DFT results

At the DFT (r2SCAN) level, orthorhombic tantalum titanium manganese boride TaTiMn$_4$B$_2$ (Amm2) (uniaxial strain ε = +0.8% along [100]) (remark: doubtful) shows a near-Fermi-level density of states (DOS, window half-width ≈ 0.2 eV) of 0.590 states/eV per atom, a spin polarisation near the Fermi level of 7.61 %, a maximum site-projected spin moment of 2.580 μ_B, a strain energy per atom of 0.663 meV atom⁻¹ and a σ (uniaxial, tension positive) of 2.309 GPa.
At the r2SCAN+D3(BJ) level, Bi2Te3-type indium(III) telluride shows a near-Fermi-level density of states (DOS, window half-width ≈ 0.2 eV) of 0.225 states/eV per atom and an energy relative to the F$\bar{4}$3m phase of -0.29 meV atom⁻¹.
According to hybrid DFT (HSE06), monoclinic MnNi$_6$ intermetallic (C2/m) (with the lattice vectors of MnFe$_6$) has a near-Fermi-level density of states (DOS, window half-width ≈ 0.2 eV) of 0.376 states/eV per atom, a spin polarisation near the Fermi level of -42.09 % and a maximum site-projected spin moment of 3.714 μ_B.
At the SOGGA11 level, orthorhombic Ta$_2$TiBi intermetallic (Cmcm) shows a near-Fermi-level density of states (DOS, window half-width ≈ 0.2 eV) of 0.833 states/eV per atom.
At the WC level, orthorhombic Ti$_2$TaIr intermetallic (Ama2) shows a near-Fermi-level density of states (DOS, window half-width ≈ 0.2 eV) of 1.022 states/eV per atom.
At the rMGGAC level, hexagonal Zr$_2$Ir$_2$SnAl intermetallic (P$\bar{6}$m2) shows a near-Fermi-level density of states (DOS, window half-width ≈ 0.2 eV) of 0.627 states/eV per atom.
According to HISS, orthorhombic zirconium boride Zr$_2$B$_3$ (Cmcm) (uniaxial strain ε = +2% along [001]) has a near-Fermi-level density of states (DOS, window half-width ≈ 0.2 eV) of 0.205 states/eV per atom, a strain energy per atom of 7.421 meV atom⁻¹ and a σ (uniaxial, tension positive) of 10.36 GPa.
At the AM05 level, NiAs-type PtSn shows a near-Fermi-level density of states (DOS, window half-width ≈ 0.2 eV) of 0.370 states/eV per atom, an average Fermi velocity of 9.760 10⁵ m/s, a Hill shear modulus of 40.19 GPa, a Hill-averaged Young's modulus of 110.3 GPa, an elastic stiffness coefficient c$_{11}$ of 172.0 GPa and an elastic stiffness coefficient c$_{12}$ of 140.9 GPa.
According to rev-vdW-DF2, orthorhombic tungsten titanium telluride WTiTe$_4$ (Cmm2) has a near-Fermi-level density of states (DOS, window half-width ≈ 0.2 eV) of 0.681 states/eV per atom.
At the DFT-LDA level, 6R-tantalum diselenide (R3m) (-0.5% (0001) biaxial strain) shows a near-Fermi-level density of states (DOS, window half-width ≈ 0.2 eV) of 0.637 states/eV per atom.
According to DFT (PBEsol), RuIrNi2Al4 (Pmm2) (+2.25% biaxial strain in the (001) plane) (remark: doubtful: the k-mesh, or the interpolation on it, may be too coarse) has a near-Fermi-level density of states (DOS, window half-width ≈ 0.2 eV) of 0.434 states/eV per atom.
At the DFT (PBEsol) level, hexagonal Cr$_2$GeN (P6$_3$/mmc) (with the lattice vectors of Ti$_2$GeN) shows a near-Fermi-level density of states (DOS, window half-width ≈ 0.2 eV) of 0.934 states/eV per atom, a spin polarisation near the Fermi level of -19.07 % and a maximum site-projected spin moment of 0.845 μ_B.
According to EV93, tetragonal Pd$_4$CoNi$_4$ intermetallic (I4/mmm) has a near-Fermi-level density of states (DOS, window half-width ≈ 0.2 eV) of 1.227 states/eV per atom, a spin polarisation near the Fermi level of -78.07 % and a maximum site-projected spin moment of 2.033 μ_B.
According to LAK, trigonal rhodium zinc antimonide Rh$_3$Zn$_2$Sb (P$\bar{3}$m1) has a near-Fermi-level density of states (DOS, window half-width ≈ 0.2 eV) of 0.492 states/eV per atom.
At the hybrid DFT (HSE06) level, ZrPt2Se4Te2 (P3m1) shows a near-Fermi-level density of states (DOS, window half-width ≈ 0.2 eV) of 0.105 states/eV per atom.
At the DFT (PBEsol) level, hexagonal zinc gallium hafnium oxide ZnGa$_2$HfO$_6$ (P$\bar{6}$m2) shows a near-Fermi-level density of states (DOS, window half-width ≈ 0.2 eV) of 0.111 states/eV per atom.
According to DFT (r2SCAN), tetragonal cobalt gold silicide CoAu$_7$Si$_2$ (I4/mmm) (remark: doubtful: two programs disagree under PBEsol) has a near-Fermi-level density of states (DOS, window half-width ≈ 0.2 eV) of 0.888 states/eV per atom.
At the DFT (r2SCAN) level, tetragonal yttrium cobalt nickel silicide Y$_2$CoNi$_3$Si$_4$ (P$\bar{4}$m2) (+0.5% (100) biaxial strain) shows a near-Fermi-level density of states (DOS, window half-width ≈ 0.2 eV) of 0.394 states/eV per atom, a spin polarisation near the Fermi level of 13.40 % and a maximum site-projected spin moment of 0.842 μ_B.
According to v2-sregTM, trigonal zirconium tantalum selenide ZrTaSe$_4$ (P$\bar{3}$m1) has a near-Fermi-level density of states (DOS, window half-width ≈ 0.2 eV) of 0.433 states/eV per atom.
At the DFT (r2SCAN) level, tetragonal CuGe$_4$Se$_3$Te$_2$ (I4mm) (2 GPa) shows a near-Fermi-level density of states (DOS, window half-width ≈ 0.2 eV) of 0.359 states/eV per atom.
At the DFT (r2SCAN) level, orthorhombic NiCu$_6$ intermetallic (Fmmm) shows a near-Fermi-level density of states (DOS, window half-width ≈ 0.2 eV) of 0.405 states/eV per atom.
According to r2SCAN+rVV10, Pt8Cu (I4/mmm) has a near-Fermi-level density of states (DOS, window half-width ≈ 0.2 eV) of 1.118 states/eV per atom.
According to DFT-LDA, tetragonal BaInTe$_2$F (P4/mmm) has a near-Fermi-level density of states (DOS, window half-width ≈ 0.2 eV) of 0.299 states/eV per atom.
At the DFT-LDA level, Y3CuSe6 (P-1) shows a near-Fermi-level density of states (DOS, window half-width ≈ 0.2 eV) of 0.229 states/eV per atom.